First-principles data

Crystal & Space group & System & Method & Remark & Result \\
\hline
Mg5Ga2 intermetallic & Ibam & DFT-r2SCAN optimised structure, c_0 < a_0 < b_0 & r2SCAN + spin-orbit coupling + Boltzmann transport with a constant mean free path & the same calculation in r2SCAN missed its lab check; the mean Hall coefficient's sign depends on the scattering that is assumed & apparent carrier density from the size of the mean Hall coefficient at 295 K 30.3 ×10²² cm⁻³; Hall mobility at 295 K per nm of mean free path 0.131 cm²/(V s) \\
Cs4Au7Sn2 intermetallic & R-3m & r2SCAN lattice parameters and atomic positions & r2SCAN + spin-orbit coupling + Boltzmann transport with a constant mean free path & the same calculation in r2SCAN missed its lab check & apparent carrier density from the size of the mean Hall coefficient at 295 K 0.461 ×10²² cm⁻³; Hall mobility at 295 K per nm of mean free path 2.54 cm²/(V s) \\
Rh3InPbS2 & R-3m & r2SCAN structure & LAK + Boltzmann transport with a constant mean free path & the same calculation in r2SCAN missed its lab check; so anisotropic that a polycrystal's value can lie far from the mean & apparent carrier density from the size of the mean Hall coefficient at 295 K 0.559 ×10²² cm⁻³; Hall mobility at 295 K per nm of mean free path 2.42 cm²/(V s) \\
LaIrAs & I41md & r2SCAN structure & r2SCAN + Boltzmann transport with a constant mean free path & this method missed its lab check & apparent carrier density from the size of the mean Hall coefficient at 295 K 2.41 ×10²² cm⁻³; Hall mobility at 295 K per nm of mean free path 1.19 cm²/(V s) \\
LaIr2As2 & P4/nmm & r2SCAN structure & HSE06 + Boltzmann transport with a constant mean free path & the same calculation in r2SCAN missed its lab check & apparent carrier density from the size of the mean Hall coefficient at 295 K 2.06 ×10²² cm⁻³; Hall mobility at 295 K per nm of mean free path 1.42 cm²/(V s) \\
CaRhSn2 & Cmcm & r2SCAN structure, axes a < c < b & r2SCAN + spin-orbit coupling + Boltzmann transport with a constant mean free path & the same calculation in r2SCAN missed its lab check & apparent carrier density from the size of the mean Hall coefficient at 295 K 2.36 ×10²² cm⁻³; Hall mobility at 295 K per nm of mean free path 1.37 cm²/(V s) \\
LuNi2 Laves phase & Fd-3m & r2SCAN structure & r2SCAN + spin-orbit coupling + Boltzmann transport with a constant mean free path & the same calculation in r2SCAN missed its lab check & apparent carrier density from the size of the mean Hall coefficient at 295 K 6.44 ×10²² cm⁻³; Hall mobility at 295 K per nm of mean free path 0.620 cm²/(V s) \\
Mg4Rh7As6 (magnesium rhodium arsenide) & Im-3m & r2SCAN lattice parameters and atomic positions & LAK + Boltzmann transport with a constant mean free path & the same calculation in r2SCAN missed its lab check & apparent carrier density from the size of the mean Hall coefficient at 295 K 1.35 ×10²² cm⁻³; Hall mobility at 295 K per nm of mean free path 1.63 cm²/(V s) \\
CuNbTe2 & P21/m & r2SCAN structure, axes b < a < c & LAK + Boltzmann transport with a constant mean free path & the same calculation in r2SCAN missed its lab check; so anisotropic that a polycrystal's value can lie far from the mean & apparent carrier density from the size of the mean Hall coefficient at 295 K 2.40 ×10²² cm⁻³; Hall mobility at 295 K per nm of mean free path 0.620 cm²/(V s) \\
B19 RhMo & - & DFT-r2SCAN optimised structure, b_0 < a_0 < c_0 & HSE06 + Boltzmann transport with a constant mean free path & the same calculation in r2SCAN missed its lab check; the lattice has imaginary phonons at 295 K in one or more functionals & apparent carrier density from the size of the mean Hall coefficient at 295 K 4.57 ×10²² cm⁻³; Hall mobility at 295 K per nm of mean free path 2.14 cm²/(V s) \\
L10 RhV & - & r2SCAN lattice parameters and atomic positions & r2SCAN + Boltzmann transport with a constant mean free path & this method missed its lab check; the lattice has imaginary phonons at 295 K in one or more functionals & apparent carrier density from the size of the mean Hall coefficient at 295 K 8.42 ×10²² cm⁻³; Hall mobility at 295 K per nm of mean free path 1.42 cm²/(V s) \\
Ag2Te2O7 & Imma & r2SCAN structure, axes a < c < b & r2SCAN + spin-orbit coupling + Boltzmann transport with a constant mean free path & the same calculation in r2SCAN missed its lab check; its Fermi surface is small, so slight doping could change this greatly; it has a gap, or nearly one, in some functional, so may be no metal; so anisotropic that a polycrystal's value can lie far from the mean & apparent carrier density from the size of the mean Hall coefficient at 295 K 0.0555 ×10²² cm⁻³; Hall mobility at 295 K per nm of mean free path 3.82 cm²/(V s) \\
Td-IrTaTe4 & - & r2SCAN-relaxed structure, a < b < c & LAK + Boltzmann transport with a constant mean free path & the same calculation in r2SCAN missed its lab check; without dispersion, so weakly bound layers or chains may lie too far apart; its Fermi surface is small, so slight doping could change this greatly; so anisotropic that a polycrystal's value can lie far from the mean; numerically unsure, as it hardly conducts in one direction & apparent carrier density from the size of the mean Hall coefficient at 295 K 0.0303 ×10²² cm⁻³ \\
PdBe12 intermetallic & I4/mmm & r2SCAN lattice parameters and atomic positions & r2SCAN + spin-orbit coupling + Boltzmann transport with a constant mean free path & the same calculation in r2SCAN missed its lab check & apparent carrier density from the size of the mean Hall coefficient at 295 K 2.27 ×10²² cm⁻³; Hall mobility at 295 K per nm of mean free path 1.32 cm²/(V s) \\
SrCu2Ge2 & I4/mmm & r2SCAN structure & r2SCAN + spin-orbit coupling + Boltzmann transport with a constant mean free path & the same calculation in r2SCAN missed its lab check & apparent carrier density from the size of the mean Hall coefficient at 295 K 9.91 ×10²² cm⁻³; Hall mobility at 295 K per nm of mean free path 0.484 cm²/(V s) \\
Heusler SnNi2Lu & Fm-3m & r2SCAN lattice parameters and atomic positions & PBEsol + Boltzmann transport with a constant mean free path & the same calculation in r2SCAN missed its lab check & apparent carrier density from the size of the mean Hall coefficient at 295 K 7.09 ×10²² cm⁻³; Hall mobility at 295 K per nm of mean free path 0.727 cm²/(V s) \\
HfVP (hafnium vanadium phosphide) & Pnma & DFT-r2SCAN optimised structure, b_0 < a_0 < c_0 & PBEsol + Boltzmann transport with a constant mean free path & the same calculation in r2SCAN missed its lab check & apparent carrier density from the size of the mean Hall coefficient at 295 K 5.72 ×10²² cm⁻³; Hall mobility at 295 K per nm of mean free path 0.557 cm²/(V s) \\
Ni2SbTe2 & P63/mmc & r2SCAN lattice parameters and atomic positions & r2SCAN + Boltzmann transport with a constant mean free path & this method missed its lab check; without dispersion, so weakly bound layers or chains may lie too far apart; the bands' parts of the mean Hall coefficient nearly cancel, so unequal scattering could change even its sign; so anisotropic that a polycrystal's value can lie far from the mean & apparent carrier density from the size of the mean Hall coefficient at 295 K 3.97 ×10²² cm⁻³; Hall mobility at 295 K per nm of mean free path 0.751 cm²/(V s) \\
NaCl-type YTe & - & r2SCAN lattice parameters and atomic positions & LAK + Boltzmann transport with a constant mean free path & the same calculation in r2SCAN missed its lab check; without dispersion, so weakly bound layers or chains may lie too far apart; the lattice has imaginary phonons at 295 K in one or more functionals & apparent carrier density from the size of the mean Hall coefficient at 295 K 2.15 ×10²² cm⁻³; Hall mobility at 295 K per nm of mean free path 2.39 cm²/(V s) \\
YIr3B2 (yttrium iridium boride) & P6/mmm & r2SCAN lattice parameters and atomic positions & r2SCAN + spin-orbit coupling + Boltzmann transport with a constant mean free path & the same calculation in r2SCAN missed its lab check; so anisotropic that a polycrystal's value can lie far from the mean & apparent carrier density from the size of the mean Hall coefficient at 295 K 8.39 ×10²² cm⁻³; Hall mobility at 295 K per nm of mean free path 0.448 cm²/(V s) \\
NiAs-type PtSb & - & r2SCAN lattice parameters and atomic positions & r2SCAN + spin-orbit coupling + Boltzmann transport with a constant mean free path & the same calculation in r2SCAN missed its lab check & apparent carrier density from the size of the mean Hall coefficient at 295 K 4.53 ×10²² cm⁻³; Hall mobility at 295 K per nm of mean free path 1.18 cm²/(V s) \\
Rh5Ga2As (rhodium gallium arsenide) & Pbam & DFT-r2SCAN optimised structure, c_0 < a_0 < b_0 & PBEsol + Boltzmann transport with a constant mean free path & the same calculation in r2SCAN missed its lab check & apparent carrier density from the size of the mean Hall coefficient at 295 K 9.74 ×10²² cm⁻³; Hall mobility at 295 K per nm of mean free path 0.364 cm²/(V s) \\
Li2Pd & P6/mmm & r2SCAN structure & r2SCAN + spin-orbit coupling + Boltzmann transport with a constant mean free path & the same calculation in r2SCAN missed its lab check; the lattice has imaginary phonons at 295 K in one or more functionals; so anisotropic that a polycrystal's value can lie far from the mean & apparent carrier density from the size of the mean Hall coefficient at 295 K 2.81 ×10²² cm⁻³; Hall mobility at 295 K per nm of mean free path 1.74 cm²/(V s) \\
LaOs2Si2 (lanthanum osmium silicide) & I4/mmm & r2SCAN lattice parameters and atomic positions & PBEsol + Boltzmann transport with a constant mean free path & the same calculation in r2SCAN missed its lab check; so anisotropic that a polycrystal's value can lie far from the mean & apparent carrier density from the size of the mean Hall coefficient at 295 K 1.94 ×10²² cm⁻³; Hall mobility at 295 K per nm of mean free path 2.11 cm²/(V s) \\